Calculated properties

According to r2SCAN+rVV10//rev-vdW-DF2, the surface reaction MoF6_ad → MoF5_ad + F_ad on Si-terminated MoSi2(112) (tetragonal phase) in the presence of 6.5 coadsorbed Cl per nm² (1.24 nm² cell) (remark: the same calculation in rev-vdW-DF2 missed its lab check on clean surfaces' barriers; the surface itself rearranges; the layer rearranges into a higher form than its reference, and a lower one may exist; may include a further rebuilding of the surface; it binds differently on the clean surface; the clean surface's value is doubtful) has a ΔΔE_TS (covered − clean, each vs. gas phase) of 1.48 eV.

At the HSE06 (relaxed in HSE06) level, amorphous gallium zinc oxide (1:5 Ga:Zn) with one O replaced by F (at an O site originally bonded to Zn at 1.96 Å, Zn at 2.00 Å, Zn at 2.02 Å, Zn at 2.03 Å) (remark: a learned potential made the glass; not checked against measurements; one site in one model) shows a Fermi level, counted upwards from the conduction band minimum, at which the ion takes two electrons and parts into a neutral O vacancy and a distant ion (charge +1) of 0.20 eV.

According to RPBE//r2SCAN+rVV10, the reaction Hf(py)* + pyridine(g) → Hf(py)2* (py = pyridine) at a top Hf atom (originally bonded to 6 F) on HfOF2 (amorphous) (1.39 nm² cell) (remark: not checked against measurements; a state may be metastable; one site of one small amorphous model) has a ligand uptake energy (negative = exothermic) of 0.20 eV.

At the r2SCAN level, zinc telluride (ZnTe) (F-43m, No. 216) (in tension along [100], other stresses relaxed) shows a relative change in volume ΔV/V0 under 1% tensile strain of 0.3 %, a relative change in volume ΔV/V0 under 2.5% tensile strain of 0.7 %, a relative change in volume ΔV/V0 under 5% tensile strain of 1.6 %, a relative change in volume ΔV/V0 under 7.5% tensile strain of 2.5 %, a relative change in volume ΔV/V0 under 10% tensile strain of 3.4 % and a relative change in volume ΔV/V0 under 12.5% tensile strain of 4.5 %.

At the transition-state theory on r2SCAN+rVV10 level, one CO2 molecule in BSG oxide with a 4:15 B-to-Si atomic ratio (simulation cell Si30B8O72) (at one cell's bottleneck, in a ring of 8 Si, 2 B and 10 O atoms, centred 1.78 Å from the nearest atom of the undisturbed glass, closest contact C to O 2.39 Å) (remark: not checked against measurements; the glass is a bond-switching model; uncertain by an order of magnitude or more; a real film may be far more permeable) shows a log10(P in mol/m/s/Pa) for the given cell, dilute-gas regime, 200 °C of -26.1, a log10(P in mol/m/s/Pa) for the given cell, dilute-gas regime, 400 °C of -23.0 and a log10(P in mol/m/s/Pa) for the given cell, dilute-gas regime, 900 °C of -19.7.

At the r2SCAN+rVV10 level, the band of the Al-O stretch of OH bonded to two Al and Mo (mixed with the bend of OH bonded to two Al and Mo; antisymmetric Mo-O stretch of O bonded to two Al and Mo; one mode per cell) at the reacting site before the step O-H* + (O)2MoF4* → (O)3MoF3* + HF (earlier: MoF6 binds at O-H and loses F as HF, then the grafted group loses F as HF to another O-H) on hydroxylated α-Al2O3(0001), with 15.3 bridging OH per nm² (1.4 nm² cell) (remark: not checked against measurements; less sure, as it couples to atoms that were held) shows an absolute IR intensity A per cell (E-field perpendicular to the surface) of 10 km/mol.

According to r2SCAN, a vanadium substitutional on Zr in monoclinic zirconium dioxide (in its lowest form at each charge) (remark: not checked against measurements) has an acceptor level (0/-1) above Ev of 2.11 eV, a d(ET − EV)/dp, 0/-1 level of 18 meV/GPa and a pressure coefficient of the (0/-1) transition level relative to the conduction band, as depth below the CBM of -18 meV/GPa.

According to HSE06, the (Zn_Ga–Hf_Ga) defect complex in β-gallium(III) oxide (C2/m, No. 12) (charge +1, spin 1/2, on the Ga site with 4 O at a mean 1.84 Å and the Ga site with 6 O at a mean 2.00 Å, about C1 symmetry, nucleus: Ga with 4 O at 1.82 to 1.87 Å, 3.19 Å from the atom with the most spin) has an integrated spin magnetization in the atom's Voronoi volume of -0.003 electrons, an integrated s spin density inside the atomic PAW sphere of -0.002 electrons, a l = 1 component of the spin population in the atom's PAW sphere of -0.003 electrons and a d-projected spin magnetization within the atom's PAW sphere of 0.001 electrons.